Simulation summary

r²SCAN predicts that BaSnF₆ [R3̄] (remark: without LO-TO splitting) has a highest Γ-point phonon frequency of 575 1/cm.